CaAl2Ge2O8 (space group P-3) by evGW0@r2SCAN -> computed band-gap energy 7.17 eV